First-principles data

Within r2SCAN, K2MgSb in P4/nmm (face: (0 0 1)) is found to have a surface energy of the most stable (001) termination of 0.10 J/m2.